Computed values

According to PBEsol, BaSrHfZrO6 in R-3m (under uniaxial strain of +1% in the [1-100] direction) has an average strain perpendicular to the loading direction of -0.263 %.
According to PBEsol, Sc2O3 in R-3c (-2% uniaxial strain along [1-100]) has an average strain perpendicular to the loading direction of 0.688 %.